Calculated properties

Compound; Symmetry; Case; Theory; Remark; Result
CuMoNbZr; F-43m; -; TM; -; "density of states within about 0.2 eV of the Fermi level 0.894 states/eV per atom; mean Fermi velocity 3.715 10⁵ m/s"
MgTaRu2; P4/mmm; -; LDA; -; "density of states within about 0.2 eV of the Fermi level 0.529 states/eV per atom; mean Fermi velocity 4.879 10⁵ m/s"
Al2CuPd; Fm-3m; -; r2SCAN; -; "density of states within about 0.2 eV of the Fermi level 0.195 states/eV per atom; mean Fermi velocity 12.49 10⁵ m/s; Drude plasma energy (mean over directions) 7.666 eV; resistivity times mean free path, ρλ (mean over directions) 10.38 10⁻¹⁶ Ω m²"
Mn4CP; I422; on the lattice of Mn4BC; HSE06; -; "density of states within about 0.2 eV of the Fermi level 0.302 states/eV per atom; spin polarisation near the Fermi level -7.95 %; largest spin moment on one atom 2.592 μB"
NiAuIn; F-43m; -; MS2; -; "density of states within about 0.2 eV of the Fermi level 0.535 states/eV per atom; mean Fermi velocity 7.700 10⁵ m/s"
BeTa; Cmcm; -; r2SCAN; -; "density of states within about 0.2 eV of the Fermi level 0.607 states/eV per atom; mean Fermi velocity 4.533 10⁵ m/s; Drude plasma energy (mean over directions) 5.273 eV; resistivity times mean free path, ρλ (mean over directions) 8.905 10⁻¹⁶ Ω m²"
Ge2Sn; Imm2; -; PBEsol; -; density of states within about 0.2 eV of the Fermi level 0.052 states/eV per atom
CNbRuW; P-6m2; -; PBEsol; -; "density of states within about 0.2 eV of the Fermi level 0.547 states/eV per atom; shear modulus (Hill average) 124.2 GPa; Young's modulus (Hill average) 326.2 GPa; elastic constant C11 488.3 GPa; elastic constant C12 174.3 GPa; elastic constant C13 192.2 GPa"
MoPt2W; Pmmm; -; HISS; -; "density of states within about 0.2 eV of the Fermi level 0.524 states/eV per atom; mean Fermi velocity 5.065 10⁵ m/s; shear modulus (Hill average) 173.0 GPa; Young's modulus (Hill average) 442.9 GPa; Poisson's ratio (Hill average) 0.280; longitudinal speed of sound in a polycrystal 5.507 km/s"
TiMo; Imma; -; optB88-vdW; -; "density of states within about 0.2 eV of the Fermi level 1.255 states/eV per atom; mean Fermi velocity 3.205 10⁵ m/s"
Al2BLuOs2; P4/mmm; -; PBEsol; doubtful; density of states within about 0.2 eV of the Fermi level 0.353 states/eV per atom
Cd2STe; R-3m; external pressure of 2 GPa; LDA (VWN); -; "density of states within about 0.2 eV of the Fermi level 0.269 states/eV per atom; mean Fermi velocity 5.221 10⁵ m/s"
AlCu2Ta; P4/mmm; using the TaRh2Al cell parameters; r²SCAN+rVV10; -; density of states within about 0.2 eV of the Fermi level 0.464 states/eV per atom
CuMgScSn; F-43m; -; HSE06; doubtful; "density of states within about 0.2 eV of the Fermi level 0.338 states/eV per atom; mean Fermi velocity 4.779 10⁵ m/s"
Ag5Ba; F-43m; -; r²SCAN-L; -; density of states within about 0.2 eV of the Fermi level 0.673 states/eV per atom
V4CrMn; P4/mmm; -; SCAN+rVV10; -; density of states within about 0.2 eV of the Fermi level 0.806 states/eV per atom
dimanganese phosphide; I4/mcm; -; LDA; -; density of states within about 0.2 eV of the Fermi level 1.162 states/eV per atom
LuP2Ti2Zr; I4mm; +1.5% (001) biaxial strain; PBEsol; -; "density of states within about 0.2 eV of the Fermi level 0.772 states/eV per atom; energy relative to the unstrained cell 6.593 meV/atom; mean in-plane stress, positive in tension 4.071 GPa"
CuIn4Pt; I422; -; r2SCAN; doubtful; density of states within about 0.2 eV of the Fermi level 0.354 states/eV per atom
B19 IrW; -; -0.75% (010) biaxial strain; LDA; -; "density of states within about 0.2 eV of the Fermi level 0.609 states/eV per atom; mean Fermi velocity 5.897 10⁵ m/s"
AuBa2; P-3m1; sheared by +3% between the [11-20] and [0001] axes; r²SCAN+SOC; -; "density of states within about 0.2 eV of the Fermi level 0.833 states/eV per atom; mean Fermi velocity 3.991 10⁵ m/s; energy relative to the unstrained cell 0.511 meV/atom; shear stress 0.111 GPa"
AgGe; Cmcm; -; LDA; -; density of states within about 0.2 eV of the Fermi level 0.354 states/eV per atom
WMoRh2; Pmmm; -; LAK; -; density of states within about 0.2 eV of the Fermi level 0.483 states/eV per atom
BCaNi3; P4mm; using the CaPt3B cell parameters; AM05; doubtful: a control may not isolate what it is meant to, or may not be quite as described; density of states within about 0.2 eV of the Fermi level 0.621 states/eV per atom